DFT results

4H-SiC(0001) with H on all other sites, reaction C2H2(g) → C2H2* (addition to dangling bonds; one C atom bonds to each site) at two neighbouring top atoms (bare Si and bare Si), 0.98 nm² supercell by HSE06-D3(BJ)//r²SCAN+rVV10 (remark: not checked against measurements; its electronic state is in doubt) -> E_rxn (product vs. separated reactants) -4.68 eV